1. Cu in Fm-3m, [1-10]-oriented step edge on the (110) face, no reconstruction, monolayer-high, from the (7 7 -1) vicinal surface with 12.5 Å wide terraces: r2SCAN+rVV10 on rescaled PBEsol geometries (remark: this method missed its lab check; not converged with the slab's thickness or the k-mesh) step formation energy per period 18 meV, step formation energy per length 7.1 meV/Å